compound & symmetry & system & method & result \\
\hline
chalcopyrite CuBSe2 & I-42d & - & r²SCAN & C44 69.25 GPa; highest phonon frequency at q = 0 for the cell used in the calculation 580.4 1/cm; polycrystalline Poisson's ratio ν (Hill average) 0.266; speed of sound (longitudinal, polycrystalline) 5.467 km/s; shear sound speed (polycrystalline) 3.088 km/s; elastic Debye temperature θ$_{D}$ 398.4 K \\
VTiS$_{2}$Te$_{2}$ & P-6m2, no. 187 & at the lattice parameters of TiMoS$_{2}$Te$_{2}$ & LDA & D(E) averaged from about 0.2 eV below to about 0.2 eV above E$_{F}$ 1.008 states/eV per atom; spin polarization near E$_{F}$ 8.09 %; maximum local spin moment 0.576 Bohr magnetons \\
KZn2BO3Br2 & R32 & - & PBEsol & orientationally averaged effective hole mass (harmonic average) 2.084 m_0; VRH shear modulus G 13.50 GPa; VRH Young's modulus 35.65 GPa; C11 88.54 GPa; C12 36.12 GPa; C13 18.88 GPa \\
La$_{2}$C & P4/mmm, no. 123 & - & TM & atomic volume 25.9 Å³ per atom \\